Calculated properties

When an unsupported 6-cation-layer HfO2 (101) slab cleaved from the tetragonal P42/nmc phase (indexed on a 3.6 × 3.6 × 5.2 Å cell, bare, doped with 1 N for O and 1 F for O per 45 Å² cell, dopants in the second cation layer) is calculated with one-shot HSE06 on r2SCAN+rVV10 orbitals and geometries (remark: not checked against measurements; includes the doped film's leaving its phase), the solution energy (taking up HF and NH3 and giving off H2O) is 0.493 eV per N.